Calculated properties

We ran HSE06 on r2SCAN geometries on a Zn atom (bonded to 3 O; 3.68 Å from the defect) at interstitial H (charge +1; as a hydroxyl; nearest metals Zn at 2.5 Å, Ga at 2.6 Å, Zn at 2.6 Å, In at 2.6 Å and In at 2.8 Å) in low-density amorphous InGaZnO4 (4.75 g/cm³) (remark: such values missed their lab check; a learned potential made the glass) and found that its ⁶⁷Zn NMR quadrupolar coupling parameter C_Q is 52.1 MHz.